## a-SiO2 surface at a coverage of 4.1 OH/nm², band of the symmetric C-H stretch of CH3 bonded to N (2 modes per cell) at the reacting site after the step O-H* + O-Hf(C5H5)(NMe2)2* → (O)2Hf(C5H5)(NMe2)* + HNMe2 (earlier: HfCp(NMe2)3 binds at O-H and loses NMe2 as HNMe2), 1.5 nm² per periodic cell
rev-vdW-DF2 results
remark: one small patch, and a learned potential made the glass; the product may have lower forms
⟨d⟩ of the stretching bonds: 1.109 Å

## Si(001)-(2×1) slab with the remaining surface sites passivated by hydrogen, band of the Si-H stretch of SiH bonded to Cl and two Si (one mode per cell) at the reacting site before the step Cl* + H* → HCl(g) (with one atom from each of two neighbouring top atoms that aren't dimerised (SiH-Cl and SiH-H); each site atom also has an outer H), 2.4 nm² per periodic cell
PBEsol results
⟨d⟩ of the stretching bonds: 1.511 Å

## hydroxylated α-Al2O3(0001) surface with 15.3 bridging OH groups per nm², band of the antisymmetric C-H stretch of CH3 bonded to O (5 modes per cell) at the reacting site after the step O-H* + Hf(OMe)4 → O-Hf(OMe)3* + MeOH, 1.4 nm² per periodic cell
rev-vdW-DF2 results
remark: the product may have lower forms
⟨d⟩ of the stretching bonds: 1.107 Å

## H-terminated Ge(111) (one H per surface Ge atom), band of the antisymmetric Hf-Cl stretch of Cl bonded to Hf (2 modes per cell) at the reacting site after the step Ge-H* + HfCl4 → Ge-HfCl3* + HCl, 1.2 nm² per periodic cell
rev-vdW-DF2 results
remark: the product may have lower forms
⟨d⟩ of the stretching bonds: 2.308 Å

## β-Si3N4(0001) with 6.0 NH2/nm² and 6.0 NH/nm², band of the symmetric N-H stretch of weakly hydrogen-bonded NH2 bonded to Si (4 modes per cell) at the reacting site after the step N-H* + MoF6 → N-MoF5* + HF, 1.5 nm² per periodic cell
r2SCAN+rVV10 results
remark: the product may have lower forms
⟨d⟩ of the stretching bonds: 1.012 Å
Cartesian IFC between the bonded atoms in the bond direction: 41.8 eV/Å²
hydrogen-bond length from H to F or N: 2.41 Å

## hydroxyl-terminated monoclinic HfO2(-111) with 2.3 terminal and 2.3 bridged OH per nm², band of the Si-O stretch of O bonded to two Hf and Si (mixed with the skeletal bend at Si bonded to three C and O; one mode per cell) at the reacting site after the step O-H* + SiMe3(NMe2) → O-SiMe3* + HNMe2, 1.3 nm² per periodic cell
PBEsol results
remark: the product may have lower forms
⟨d⟩ of the stretching bonds: 1.674 Å